Calculated properties

gas-phase dissociation GaMe3(NH3) → GaMe3 + NH3
functional: B2GP-PLYP-D3(BJ)//ωB97X-D3(BJ)
remark: not checked against measurements
bond dissociation energy at 0 K: 0.68 eV

HfF(NH2)(g) dissociating to HfF(g) and NH2(g)
functional: PBE0-D3(BJ)//ωB97X-D3(BJ)
remark: not checked against measurements; the spin-orbit correction may lower a closed shell slightly too much
bond dissociation energy at 0 K: 4.32 eV

SnHCl + Cl channel of gas-phase SnHCl2 dissociation
functional: r2SCAN-D4//ωB97X-D3(BJ)
remark: not checked against measurements
bond dissociation energy at 0 K: 2.64 eV

GeHBr + Br channel of gas-phase GeHBr2 dissociation
functional: CCSD(T)//ωB97X-D3(BJ)
remark: not checked against measurements
bond dissociation energy at 0 K: 1.95 eV

Sb + Cl dissociation channel of the isolated SbCl molecule
functional: r2SCAN-D4//ωB97X-D3(BJ)
remark: not checked against measurements
bond dissociation energy at 0 K: 3.22 eV

Ga + S dissociation channel of the isolated GaS molecule
functional: B2GP-PLYP-D3(BJ)//ωB97X-D3(BJ)
remark: not checked against measurements
bond dissociation energy at 0 K: 3.57 eV

gas-phase dissociation RhCp(CNMe) → Rh(CNMe) + Cp, CNMe: methyl isocyanide
functional: PBE0-D3(BJ)//ωB97X-D3(BJ)
remark: not checked against measurements; a ground state's spin is unsure
bond dissociation energy at 0 K: 2.93 eV

gas-phase dissociation HfCl2(OMe)2 → HfCl2(OMe) + OCH3
functional: r2SCAN-D4//ωB97X-D3(BJ)
remark: not checked against measurements
bond dissociation energy at 0 K: 5.05 eV

gas-phase dissociation AsHMe → AsMe + H
functional: r2SCAN-D4//ωB97X-D3(BJ)
remark: not checked against measurements
bond dissociation energy at 0 K: 2.88 eV

IrO2 + F channel of gas-phase IrO2F dissociation
functional: CCSD(T)//ωB97X-D3(BJ)
remark: not checked against measurements; some of this molecule's thresholds have a large triples correction
bond dissociation energy at 0 K: 4.07 eV

gas-phase dissociation ReMe4 → ReMe3 + CH3
functional: PBE0-D3(BJ)//ωB97X-D3(BJ)
remark: not checked against measurements
bond dissociation energy at 0 K: 2.74 eV

V + O dissociation channel of the isolated VO molecule
functional: r2SCAN-D4//ωB97X-D3(BJ)
remark: not checked against measurements; a ground state's spin is unsure
bond dissociation energy at 0 K: 7.12 eV